Computed values

Formula; Case; Method; Remark; Result
hydroxylated α-Al2O3(0001) termination with 15.3 μ-OH/nm²; "F atom (bonded to Sn; accepting 2 H bonds from O; one of 2 alike) of intact adsorbed SnF4, surface coverage 0.73 nm⁻²"; r²SCAN+rVV10; "at best metastable, as a reacted form is lower; a bond of the surface opens"; "bond length F-Sn 1.98 Å; shortest hydrogen-bond length from H to its acceptor (accepted from O) 1.63 Å; height above the adsorbate-free surface's top heavy atom 2.2 Å"
amorphous form of InGaZnO4; "Zn atom (neighbours O at 1.91, 1.95, 2.01 and 2.12 Å; nearest metal Ga at 3.06 Å; 6.27 Å from the defect) at an O vacancy (charge +1; the missing O was bonded to 2 Ga and 1 Zn; nearest metals Ga at 1.1 Å, Zn at 2.1 Å, Ga at 2.8 Å, Ga at 3.0 Å and Ga at 3.2 Å)"; r²SCAN; "not checked against measurements; a learned potential made the glass; the isotropic part lacks core polarization; this form is never the stable one in HSE06"; "isotropic ⁶⁷Zn hyperfine coupling 8.3 MHz; principal ⁶⁷Zn hyperfine value (smallest in size) 7.7 MHz; principal ⁶⁷Zn hyperfine value (middle in size) 7.9 MHz; principal ⁶⁷Zn hyperfine value (largest in size) 9.2 MHz"
non-crystalline In–Ga–Zn oxide with [In]:[Ga]:[Zn] = 1:3:6; "O atom (bonded to 1 Ga and 3 Zn; 3.47 Å from the defect) at an O vacancy holding one H (charge +1; as H on metal; the missing O was bonded to 1 In, 1 Ga and 2 Zn; nearest metals Ga at 1.9 Å, Zn at 2.0 Å, Zn at 2.4 Å, In at 2.8 Å and Zn at 3.6 Å)"; r²SCAN; "not checked against measurements; a learned potential made the glass; without the cell's charged background, about 0.2 eV higher per unit of positive charge; with the core hole its sign may differ"; "initial-state O 1s binding-energy shift (relative to its element's mean in the defect-free film) 0.69 eV; initial-state O 1s binding-energy shift (relative to the same atom without the defect) 0.14 eV"
homogeneous gas reaction WOCl4 + SiH4 → W(SiH3)(OH)Cl4 (addition route); -; r²SCAN-D4//ωB97X-D3(BJ); "not checked against measurements; a species has a lower, rearranged form"; reaction enthalpy at 298 K 77.0 kJ/mol